When Ru3Rh13 (#38) is calculated with r²SCAN, the dNN(Ru–Ru) is 2.64 Å, the dNN(Rh–Rh) is 2.66 Å and the first-neighbor distance r(Ru–Rh) is 2.66 Å.